First-principles data

Compound & Case & Method & Remark & Result \\
\hline
V_O in amorphous In-Ga-Zn-O (In:Ga:Zn = 5:1:6 at. ratio) & model 2 (162 atoms/cell) & r2SCAN & a learned potential made the glass; not checked against measurements; the RPA puts such levels lower in energy; corrected for the glass's own relaxation & E$_{c}$ − E(+2/0), lowest-energy site for each charge state -0.53 eV \\
N occupying the oxygen site in a-InGaZnO$_{4}$ & threefold O site in the pristine host, with Ga at 1.83 Å and Zn at 1.93 and 1.96 Å & HISS & a learned potential made the glass; not checked against measurements, and a related check on crystals missed; one site in one model; includes a lasting rearrangement of the glass & trap depth E$_{c}$ − E$_{t}$ (+1/−1) 1.46 eV; trap level E$_{t}$ − E$_{v}$ (+1/−1) 2.03 eV \\
N-doped amorphous In-Zn-O (one N_O, In:Zn = 1:5) & at an O site with original bond lengths of 1.96, 1.98 and 2.00 Å (Zn–O) and 2.23 Å (In–O) & HSE06 & a learned potential made the glass; not checked against measurements, and a related check on crystals missed; the RPA puts such levels lower in energy; one site in one model & trap depth E$_{c}$ − E$_{t}$ (+1/−1) 0.75 eV \\
interstitial H in amorphous In-Ga oxide (In:Ga = 1:5) & mean over sites & HISS & a learned potential made the glass; not checked against measurements & E$_{c}$ − E(+1/-1) (q = -1: hydride only) -0.16 eV \\